CoPtSi₂ [Pmc2₁, orthorhombic], Cu_{Co} center, 1 in every 8 substituted; LDA (remark: doubtful: it includes the strain energy of another functional's geometry); ΔE_sub 1.47 eV
As2Sb2SeTe5 [Pm], sheet, 2 layers; PBEsol+D3(BJ); computed minimum vertical band gap 0.488 eV
RhCo(112̄0) surface [P6̄m2, hexagonal], 3.9-Å-thick slab; PBEsol; average distance from each atom to its closest neighbor 2.376 Å; z_max − z_min of the slab's atomic positions 2.549 Å; closest atom–atom distance 2.211 Å
Rb2MnTe2 [C2/c]; PBEsol; lattice constant a 10.31 Å; unit-cell parameter b 14.56 Å; length of lattice vector c 7.006 Å